Computed values

HSE06 hybrid DFT run on Pb2Sn3HgTe6 (Cm) finished: theoretical band gap = 0.00 eV
GGA-PBEsol run on I1 O5 Sr2 (No. 5) finished: lowest optical phonon at the zone centre (negative if imaginary) = 114.1 cm⁻¹
PET-MAD-S 1.6 (machine-learned potential) run on wolframite-type scandium tantalate (No. 13) finished: volume = 11.6 Å³/atom
EAM (force field) run on Al1 Mo2 (No. 164) finished: highest zone-centre vibration of the computed cell = 279.2 cm⁻¹